According to LDA, a (001)-oriented surface of orthorhombic palladium monogermanide (6.3 Å thick layer) has an E_vac − E_F of 4.66 eV.

At the r2SCAN level, a slab model of the (100) surface of ordered W0.5Mo0.5Si2 (film thickness ca. 8 Å, Miller indices {001} in the underlying tetragonal lattice, As substitution at the outermost Si positions) shows an E_vac − E_F of 4.89 eV.

According to PBE, a (11-20)-oriented surface of NiAs-type chromium antimonide (8.0 Å thick layer) has an E_vac − E_F of 4.59 eV.

According to LDA, a slab model of the (111) surface of In (indium) (around 10 angstroms thick, outermost indium swapped out for strontium) has an E_vac − E_F of 2.60 eV.

According to LDA, a (100)-oriented surface of TaNiAl2 [I-4m2] (9.4 Å thick layer) has an E_vac − E_F of 4.45 eV.

At the LDA level, a (11-20)-oriented surface of WMo2C3 [P-6m2] (4.3 Å thick layer) shows an E_vac − E_F of 4.63 eV.

According to PBE+U, a slab model of the (100) surface of Pd2PtCo3O6 (~13 Å thick, indexed on the ordered crystal's axes, outermost O replaced by Se) has an E_vac − E_F of 4.94 eV.

According to PBE+D3(BJ), a freestanding sheet of TiSbSe2Te2 [Pm] (1-layer) (remark: doubtful) has an E_vac − E_F of 5.19 eV.

According to PBEsol, a (010)-oriented surface of NbW2Mo [Imm2] (6.8 Å thick layer) has an E_vac − E_F of 4.81 eV.

At the PW91 level, a (010)-oriented surface of ordered Zr0.6Ti0.4C [C2/m] (9.2 Å thick layer) shows an E_vac − E_F of 4.04 eV.

At the optB86b-vdW level, the (11-20) surface of L11 NiCu [R-3m] (7.4 Å film) shows an E_vac − E_F of 4.65 eV.

According to LDA, a slab model of the (100) surface of CoNi3Si4 (roughly 8 angstroms thick, using the ordered phase's crystallographic axes) has an E_vac − E_F of 5.21 eV.

According to PBEsol, the (110) surface of Co2ZnSn [P4/mmm] (4.3 Å film) has an E_vac − E_F of 4.51 eV.

At the PBEsol level, a (001)-oriented surface of CrB-type nickel monoboride (8.9 Å thick layer) shows an E_vac − E_F of 5.30 eV.

According to AM05, a (100) film of TaW (about 8 Å thick) has an E_vac − E_F of 3.90 eV.

Measurements on HfN (Fm-3m) find a work function of 3.7 eV. According to LDA, a (001)-oriented surface of rock-salt hafnium mononitride [Fm-3m] (13.5 Å thick layer) has an E_vac − E_F of 2.55 eV.